Cs2F5MoO(100) slab [I4mm, #107], 6.4 Å thick by DFT (PBEsol) => surface energy per unit area 0.11 J/m²
ScZrTaO6 [P42nm], (100) surface, 9.6 Å film by TM (remark: doubtful: it includes the strain energy of another functional's geometry) => surface energy per unit area 1.34 J/m²
BaSr3Zn2 [C2/m], (110) surface, 12.8 Å film by hybrid DFT (HSE06) (remark: doubtful: it includes the strain energy of another functional's geometry) => surface energy per unit area 0.48 J/m²
Ti3Ge (titanium germanide) [Cmcm, #63], (010) slab, 9.1 Å thick by DFT (PBEsol) => surface energy per unit area 1.93 J/m²
CoPdAu2Sn4 [C2/m], (010) surface, 4.1 Å film by MACE-MPA-0 (machine-learned potential) => surface energy per unit area 0.68 J/m²
Pd2AgSb [Fm-3m], (110) surface, 11.4 Å film by r²SCAN+SOC => surface energy per unit area 0.84 J/m²
BaNi2Si (barium nickel silicide) [Pmmn, #59], (100) slab, 8.0 Å thick by DFT (PBEsol) => surface energy per unit area 1.24 J/m²
Co-Fe compound CoFe [Cmme, #67], (010) slab, 4.0 Å thick by EAM (force field) => surface energy per unit area 1.77 J/m²
FeAsSe [P21/c], (010) surface, 14.5 Å film by DFT (LDA) (remark: doubtful: it includes the strain energy of another functional's geometry) => surface energy per unit area 1.44 J/m²
Cs2TlAs (cesium thallium arsenide) [Amm2, #38], (010) slab, 8.4 Å thick by DFT (r2SCAN) => surface energy per unit area 0.33 J/m²
La3Mn2N5 (lanthanum manganese nitride) [Immm, #71], (100) slab, 5.4 Å thick by DFT (PBEsol) (remark: not the ground state; doubtful: the cell's symmetry or starting geometry may have kept it from a lower structure) => surface energy per unit area 1.86 J/m²
Ga4InP2Sb3(11-20) slab [R3m, #160], 8.4 Å thick by SG4 (remark: doubtful: it includes the strain energy of another functional's geometry) => surface energy per unit area 0.51 J/m²
Y2CN2O2 [P-3m1], (11-20) surface, 5.5 Å film by MACE-MPA-0 (machine-learned potential) => surface energy per unit area 1.03 J/m²
Mn-Fe-Pt-Ni compound MnFePtNi3 [P4mm, #99], (110) slab, 7.4 Å thick by MACE-MPA-0 (machine-learned potential) => surface energy per unit area 2.10 J/m²
AgTlO2 [R-3m], (11-20) surface, 5.1 Å film by PET-OMAD-S (machine-learned potential) => surface energy per unit area 0.58 J/m²
AlAs3B2(100) slab [I-4m2, #119], 7.1 Å thick by DFT (r2SCAN) => surface energy per unit area 1.00 J/m²
Nb-V-W compound NbV4W5 [P4/mmm, #123], (110) slab, 8.7 Å thick by hybrid DFT (HSE06) (remark: doubtful: it includes the strain energy of another functional's geometry) => surface energy per unit area 3.15 J/m²
gadolinium ditelluride(100) slab [P4/nmm, #129], 8.8 Å thick by DFT (r2SCAN) (remark: doubtful: it includes the strain energy of another functional's geometry) => surface energy per unit area 0.41 J/m²
CsLiCl2 [P4/nmm], (100) surface, 12.1 Å film by hybrid DFT (HSE06) => surface energy per unit area 0.18 J/m²
Sr-Pd-Ni-Al compound SrPdNiAl5 [Imm2, #44], (100) slab, 10.1 Å thick by optPBE-vdW (remark: doubtful: it includes the strain energy of another functional's geometry) => surface energy per unit area 1.29 J/m²
Ga2Te5 [I4/m], (101) surface, 10.3 Å film by rSCAN (remark: doubtful: it includes the strain energy of another functional's geometry) => surface energy per unit area 0.28 J/m²
CoPtNiSi3 (cobalt platinum nickel silicide) [R3m, #160], (11-20) slab, 7.4 Å thick by PET-OMat-S (machine-learned potential) (remark: doubtful: the cells may differ in a second way, such as a distortion that only some of them made, so their differences needn't come from the stated change) => surface energy per unit area 1.38 J/m²
Rh-Ni-Al compound Rh2NiAl4 [R-3m, #166], (0001) slab, 20.0 Å thick by hybrid DFT (HSE06) (remark: doubtful: it includes the strain energy of another functional's geometry) => surface energy per unit area 1.61 J/m²
Au6Ag5Cu [Immm], (001) surface, 18.2 Å film by SG4 (remark: doubtful: it includes the strain energy of another functional's geometry) => surface energy per unit area 1.18 J/m²
Sc-Mo-Ga compound Sc2MoGa5 [I4mm, #107], (100) slab, 15.3 Å thick by PET-OMAD-S (machine-learned potential) => surface energy per unit area 1.40 J/m²
Sr2ZnSb2 [Cmc21], (100) surface, 4.6 Å film by DFT (r2SCAN) => surface energy per unit area 0.64 J/m²
Ba-Au compound Ba3Au [R-3m, #166], (11-20) slab, 9.2 Å thick by DFT (r2SCAN) => surface energy per unit area 0.42 J/m²
AgBrO2Sr2(11-20) slab [R-3m, #166], 4.0 Å thick by r²SCAN+D3(BJ) => surface energy per unit area 0.72 J/m²
TaV2N (tantalum vanadium nitride) [C2/m, #12], (010) slab, 8.7 Å thick by rev-vdW-DF2 (remark: doubtful: it includes the strain energy of another functional's geometry) => surface energy per unit area 2.58 J/m²
As5Sc6Se(010) slab [C2/m, #12], 11.5 Å thick by r²SCAN-L (remark: doubtful: it includes the strain energy of another functional's geometry) => surface energy per unit area 1.52 J/m²
V-Cr-Mn compound VCr2Mn3 [P4/mmm, #123], (101) slab, 8.0 Å thick by BEEF-vdW (remark: doubtful: it includes the strain energy of another functional's geometry) => surface energy per unit area 3.38 J/m²
Cs2NaFeCl6 double perovskite [Fm-3m], (110) surface, 10.9 Å film by DFT (r2SCAN) => surface energy per unit area 0.25 J/m²